Cd3Zn4Te7 (Cm) / GGA-PBEsol / S-wave velocity of the polycrystalline material: 1.810 km s⁻¹ / θ_D from the mean sound velocity: 193.2 K
TiGaF6 (R-3) / GGA-PBEsol / S-wave velocity of the polycrystalline material: 2.824 km s⁻¹ / θ_D from the mean sound velocity: 394.3 K